First-principles data

PBEsol on r2SCAN geometries run on cubic NiSi2 in Fm-3m, aluminum incorporated on the silicon sublattice, rich limits set by the pure elements or spontaneous vacancies, ignoring other compounds (remark: not checked against measurements) finished: heat of solution of bulk aluminum at the Ni-rich limit = -1.29 eV, heat of solution of bulk aluminum at the Si-rich limit = -0.62 eV
r²SCAN run on HfC in Fm-3m, interstitial Cd (remark: not checked against measurements; it pushes an atom of C off its site) finished: solution energy of Cd relative to bulk Cd = 9.49 eV
PBEsol on r2SCAN geometries run on cubic CoSi2 in Fm-3m, indium incorporated on the silicon sublattice, rich limits set by the pure elements or spontaneous vacancies, ignoring other compounds (remark: not checked against measurements; may not be converged with the cell's size) finished: heat of solution of bulk indium at the Co-rich limit = 1.34 eV, heat of solution of bulk indium at the Si-rich limit = 2.21 eV
PBEsol on r2SCAN geometries run on WC in P-6m2, Zn on C's site (remark: not checked against measurements) finished: solution energy of Zn relative to bulk Zn and diamond = 6.72 eV
r2SCAN+rVV10 on rescaled r2SCAN geometries run on hexagonal Ta2AlC in P63/mmc, Cl trapped at a vacancy of C, Cl next to 6 Ta and 6 C, including the vacancy's formation, Cl taken from HCl with release of H2, removed C referred to the pure element (remark: not checked against measurements; a site further from the vacancy may bind it more) finished: heat of solution without zero-point correction = 6.24 eV, solution energy with zero-point vibrational energy (ZPVE) evaluated at the r2SCAN level = 6.25 eV
RPBE on r2SCAN geometries run on cubic RuTi in Pm-3m, calcium incorporated on the titanium sublattice, rich limits set by the pure elements or spontaneous vacancies, ignoring other compounds (remark: not checked against measurements; may not be converged with the cell's size) finished: heat of solution of bulk calcium at the Ru-rich limit = 1.35 eV, heat of solution of bulk calcium at the Ti-rich limit = 2.83 eV
RPBE on r2SCAN geometries run on Ta2C in P-3m1, Pt on C's site, rich limits set by the pure elements or spontaneous vacancies, ignoring other compounds (remark: not checked against measurements) finished: heat of solution of bulk platinum at the Ta-rich limit = 4.19 eV, heat of solution of bulk platinum at the C-rich limit = 6.18 eV
r²SCAN run on hexagonal Ti2AlC in P63/mmc, zinc incorporated on the titanium sublattice (remark: not checked against measurements) finished: solution energy of Zn relative to bulk Zn and bulk Ti = 3.16 eV
DD-PBE0 on r2SCAN geometries run on interstitial Ru in amorphous La2O3, charge +4, Fermi level at mid-gap, mean over cells' lowest sites (remark: not checked against measurements; a learned potential made the glass; the glass settled further in some cells) finished: solution energy relative to a free ruthenium atom = -4.26 eV
PBEsol on r2SCAN geometries run on tetragonal Ru2Al3 in I4/mmm, zirconium incorporated on the aluminum sublattice, the lowest of the inequivalent sites, rich limits set by the pure elements or spontaneous vacancies, ignoring other compounds (remark: not checked against measurements) finished: heat of solution of bulk zirconium at the Ru-rich limit = -1.24 eV, heat of solution of bulk zirconium at the Al-rich limit = -0.12 eV
PBEsol on r2SCAN geometries run on orthorhombic Ni2Si in Pnma, iron incorporated on the silicon sublattice (remark: not checked against measurements) finished: solution energy of Fe relative to bulk Fe and bulk Si = 1.98 eV
r2SCAN+rVV10 on r2SCAN geometries run on interstitial Cs in amorphous Si2N2O, charge +1, Fermi level at mid-gap, mean over cells' lowest sites (remark: not checked against measurements; a learned potential made the glass; the guest binds to a flaw of the glass in some cells; the glass settled further in some cells) finished: solution energy relative to bulk Cs = -1.30 eV, solution energy relative to a free cesium atom = -2.07 eV
optB86b-vdW on r2SCAN geometries run on cubic W in Pm-3n, substitutional potassium, the lowest of the inequivalent sites (remark: not checked against measurements) finished: solution energy of K relative to bulk K = 7.53 eV
optB86b-vdW on r2SCAN geometries run on RhAl in Pm-3m, Ru on Rh's site (remark: not checked against measurements) finished: solution energy of Ru relative to bulk Ru and bulk Rh = 0.34 eV
RPBE on r2SCAN geometries run on cubic TaC in Fm-3m, bismuth incorporated on the carbon sublattice, rich limits set by the pure elements or spontaneous vacancies, ignoring other compounds (remark: not checked against measurements; may not be converged with the cell's size) finished: heat of solution of bulk bismuth at the Ta-rich limit = 9.89 eV, heat of solution of bulk bismuth at the C-rich limit = 10.30 eV
RPBE on r2SCAN geometries run on NbSi2 in P6222, Co on Nb's site, rich limits set by the pure elements or spontaneous vacancies, ignoring other compounds (remark: not checked against measurements) finished: heat of solution of bulk cobalt at the Nb-rich limit = 2.03 eV, heat of solution of bulk cobalt at the Si-rich limit = 0.45 eV
RPBE on r2SCAN geometries run on Ni3Si in Pm-3m, Pt on Si's site (remark: not checked against measurements) finished: solution energy of Pt relative to bulk Pt and bulk Si = 2.39 eV
RPBE on rescaled r2SCAN geometries run on tetragonal Nb4N3 in I4/mmm, oxygen interstitial, most stable site, O taken from O2 gas (remark: not checked against measurements; the lowest interstitial has a host atom off its site, which may take a high barrier to reach; in the undisturbed crystal it would dissolve less, bind to vacancies more strongly and perhaps move faster) finished: heat of solution without zero-point correction = -1.99 eV, solution energy with zero-point vibrational energy (ZPVE) evaluated at the r2SCAN level = -1.97 eV
optB86b-vdW on r2SCAN geometries run on trigonal V2N in P-31m, silver incorporated on the vanadium sublattice (remark: not checked against measurements) finished: solution energy of Ag relative to bulk Ag and bulk V = 4.24 eV
r²SCAN run on orthorhombic IrSi in Pnma, potassium incorporated on the iridium sublattice, rich limits set by the pure elements or spontaneous vacancies, ignoring other compounds (remark: not checked against measurements) finished: heat of solution of bulk potassium at the Ir-rich limit = 5.56 eV, heat of solution of bulk potassium at the Si-rich limit = 4.09 eV
r²SCAN run on orthorhombic MoN in Pnma, rhodium incorporated on the molybdenum sublattice (remark: not checked against measurements; the perfect host can distort, which makes this less sure) finished: solution energy of Rh relative to bulk Rh and bulk Mo = 2.48 eV
DD-PBE0 on r2SCAN geometries run on one excess Ag atom in methyl-terminated silicate glass (SiCOH) having 2 methyl groups per 3 Si atoms, charge -1, Fermi level at mid-gap, mean over cells' lowest sites (remark: not checked against measurements; the glass is a bond-switching model) finished: solution energy relative to a free silver atom = 2.46 eV
PBEsol on r2SCAN geometries run on hexagonal Ti5Si3 in P63/mcm, osmium interstitial (remark: not checked against measurements; a lower, disordered structure isn't counted) finished: solution energy of Os relative to bulk Os = 1.81 eV
HSE06 on r2SCAN geometries run on interstitial Mo in amorphous Y2O3, charge +6, Fermi level at mid-gap, mean over cells' lowest sites (remark: not checked against measurements; a learned potential made the glass; the glass settled further in some cells) finished: solution energy relative to a free molybdenum atom = -3.72 eV